First-principles data

Crystal  Space group  Case  Functional  Remark  Result
(100) tetragonal InAl8 surface  No. 139  17.6 Å thin film  DFT-HSE06  doubtful: it includes the strain energy of another functional's geometry  surface energy per unit area 0.90 J m-2
Ga4AlN2P3  -  (11-20) surface slab, slab thickness of about 7 Å, indexed in the ordered cell, P atoms nearest the surface replaced with Sb  TM  -  EA 3.85 eV
RhZn15  P312  neutral C interstitial, 48-atom cell, Rh-rich  PET-MAD-S 1.6 (machine-learned potential)  -  E_form 2.78 eV
tetragonal FeCoPtNi5  No. 123  lead atom occupying a platinum lattice site (PbPt), substitution level 1/4  PET-OMat-S (machine-learned potential)  -  ΔE_sub 1.51 eV
Ba5InAl5  P-6m2  neutral H interstitial, 33-atom cell  r2SCAN+SOC  -  density of electronic states g(E) within roughly 0.4 eV on either side of the Fermi level 0.553 states/eV per atom
rhombohedral MgPtO3  No. 161  -  SCAN  -  absorption edge at α = 10 μm⁻¹ 2.388 eV; 589 nm reflectivity 30.73 %; real refractive index (589 nm) 3.475; absorption index k at 589 nm 0.197; real refractive index (193 nm) 1.221; absorption index k at 193 nm 1.352
cubic Au3In4  No. 220  silver atom occupying a gold lattice site (AgAu), substitution level 1/12  DFT-r2SCAN  doubtful  density of electronic states g(E) within roughly 0.4 eV on either side of the Fermi level 0.281 states/eV per atom
monoclinic ordered Cd0.625Hg0.375Se0.5Te0.5  No. 6  phosphorus atom occupying a tellurium lattice site (PTe) (site 1 of 4), substitution level 1/8  MS-B86bl  doubtful: it includes the strain energy of another functional's geometry  ΔE_sub 1.66 eV
Cu2HgGeS3Se  Cm  -  MACE-MPA-0 (machine-learned potential)  -  volume 21.4 Å³ per atom
(010) orthorhombic Fe5PtPdNi3 surface  No. 38  7.2 Å thin film  SOGGA  -  magnetic moment 1.70 μB/atom
In3GaSe3S  R3m  neutral Se vacancy (site 3 of 3), 32-atom cell  r2SCANh  -  calculated largest spacing between adjacent energy levels near the Fermi level 1.051 eV; calculated energy of the lowest unoccupied state relative to the highest occupied state 1.051 eV
hexagonal KICl2  No. 194  -  DFT-PBEsol  -  calculated largest spacing between adjacent energy levels near the Fermi level 2.066 eV; calculated energy of the lowest unoccupied state relative to the highest occupied state 2.066 eV
(010) orthorhombic TiMo11 surface  No. 65  6.6 Å thin film  DFT-HSE06  -  density of electronic states g(E) within roughly 0.2 eV on either side of the Fermi level 0.791 states/eV per atom
Zr2NbBi  P4/mmm  (110) surface, 10.4 Å film  DFT-PBEsol  -  surface energy per unit area 1.36 J m-2
(100) orthorhombic SrAuP surface  No. 71  6.4 Å thin film  DFT-r2SCAN  -  surface energy per unit area 0.94 J m-2
hexagonal Sr5Ga5Bi  No. 187  lead atom occupying a bismuth lattice site (PbBi), substitution level 1/4  DFT-PBEsol  -  density of electronic states g(E) within roughly 0.4 eV on either side of the Fermi level 0.311 states/eV per atom
(100) tetragonal SmAu2Si2 surface  No. 139  4.3 Å thin film  DFT-PBEsol  -  magnetic moment 1.15 μB/atom
monoclinic Pd7ZnAs2Te2  No. 12  platinum atom occupying a palladium lattice site (PtPd) (6-fold site), substitution level 1/28  DFT-r2SCAN  -  density of electronic states g(E) within roughly 0.4 eV on either side of the Fermi level 0.414 states/eV per atom
(110) orthorhombic Ba4P2O surface  No. 64  9.7 Å thin film  vdW-DF-C09  -  EA 0.46 eV
rhombohedral FeAlF6  No. 148  neutral antisite iron on the aluminum sublattice (FeAl), 32-atom simulation cell  DFT-r2SCAN  -  total spin magnetic moment of the cell 25 μB; maximum site-projected spin moment 4.212 μB
trigonal SrCoSeO6  No. 149  neutral strontium self-interstitial (Sr_i), 27-atom simulation cell  DFT-r2SCAN  -  maximum site-projected spin moment 2.995 μB
monoclinic CdS  No. 8  mercury atom occupying a cadmium lattice site (HgCd) (site 6 of 6), substitution level 1/18  PET-MAD-S 1.6 (machine-learned potential)  -  ΔE_sub 1.22 eV
KNaSmNbO5  P4/nmm  -  DFT-PBEsol  -  unit-cell parameter a 5.646 Å; unit cell dimension c 8.241 Å
trigonal Ca3CuIn3Si2  No. 157  neutral missing silicon atom (VSi), 27-atom simulation cell  DFT-r2SCAN  -  mean outward displacement of first-shell atoms from the defect site -0.004 Å; maximum displacement of a host atom from its unrelaxed position 0.093 Å